Calculated properties

According to r2SCAN+rVV10, a free-standing 2D crystal of Hf4TiSSe9 in Cm, No. 8 (1 layer) has a formation energy of -1.4 eV/atom.

At the PBEsol level, indium gallium aluminum oxide (InGaAl3O8) in Cm, No. 8 shows a formation energy of -2.4 eV/atom.

At the WC level, NaB6C in Amm2 (remark: doubtful: it includes the strain energy of another functional's geometry) shows a formation energy of -0.1 eV/atom.

According to r²SCAN, magnesium cadmium mercury selenide (Mg3CdHg4Se8) in C2, No. 5 (remark: doubtful: it includes the strain energy of another functional's geometry) has a formation energy of -0.7 eV/atom.

At the PBEsol level, CaAlGaB2O7 in R3c, No. 161 shows a formation energy of -2.7 eV/atom.

At the r2SCAN-L level, SrAl5Ga intermetallic in P4mm, No. 99 (remark: doubtful: it includes the strain energy of another functional's geometry) shows a formation energy of -0.2 eV/atom.

At the HSE06 level, FeCoPd4Ni10 intermetallic in C2/m, No. 12 (remark: doubtful: it includes the strain energy of another functional's geometry) shows a formation energy of -0.1 eV/atom.

At the rVV10 level, CoMgIn3 intermetallic in Pm-3m, No. 221 shows a formation energy of 0.1 eV/atom.